DFT results

- Al(N(CH3)2)3Cl adsorbate on the (110) face of RuAl terminated by aluminum and ruthenium: rev-vdW-DF2 Al-Cl bond length within the adsorbate 2.19 Å